With r2SCAN meta-GGA, we obtain for scheelite-type calcium molybdenum oxide a density of 4.28 g/cm³, an energy above competing phases of -184 meV/atom and a cohesive energy of 5.92 eV/atom. In the lab, it shows a density of 4.23 g/cm³ (powellite).
With DFT-LDA, we obtain for Al₈Cr₄Th [#139] a density of 5.63 g/cm³ and a states at Fermi level of 0.90 per eV per atom.
Calculations on PuS [R-3m] with r2SCAN meta-GGA yield a density of 10.34 g/cm³, an energy above competing phases of -200 meV/atom, a cohesive energy of 5.28 eV/atom and a states at Fermi level of 0.45 per eV per atom. When PuS (NaCl type, Fm-3m) is measured, the density is 10.6 g/cm³ (from X-ray cell).
Calculations on BiGa₄Ir₅ [#123] (spin-restricted) with r2SCAN meta-GGA yield a density of 15.86 g/cm³, a cohesive energy of 5.16 eV/atom and a states at Fermi level of 0.29 per eV per atom.
With r2SCAN meta-GGA, we obtain for BaCaSn [#62] a density of 4.30 g/cm³, an energy above competing phases of -58 meV/atom and a cohesive energy of 3.29 eV/atom.
With r2SCAN meta-GGA, we obtain for AcGdLa₂O₆ [#6] a density of 7.70 g/cm³ and an energy above competing phases of 26 meV/atom.
Calculations on Na₂S₃Sn₂ [#15] with r2SCAN+rVV10 yield a density of 3.55 g/cm³, an energy above competing phases of 10 meV/atom and a cohesive energy of 3.52 eV/atom.
Calculations on Ba3AlP3 [Cmce] with r2SCAN+rVV10 yield a density of 4.17 g/cm³, an energy above competing phases of -35 meV/atom and a cohesive energy of 4.26 eV/atom.
With r2SCAN meta-GGA, we obtain for InO₄Rb₂Sc [#6] a density of 5.41 g/cm³, an energy above competing phases of 46 meV/atom and a cohesive energy of 4.70 eV/atom.
Calculations on CaCs₂F₄ [#139] with r2SCAN+rVV10 yield a density of 4.33 g/cm³, an energy above competing phases of -1 meV/atom and a cohesive energy of 4.59 eV/atom.
With r2SCAN meta-GGA, we obtain for Heusler AlNi₂Ta a density of 10.34 g/cm³, an energy above competing phases of 8 meV/atom, a cohesive energy of 5.69 eV/atom and a states at Fermi level of 0.51 per eV per atom.
Calculations on Ti3Ru4PtGe2 [R-3m] with r2SCAN meta-GGA yield a density of 10.36 g/cm³, an energy above competing phases of 140 meV/atom, a cohesive energy of 5.95 eV/atom and a states at Fermi level of 0.59 per eV per atom.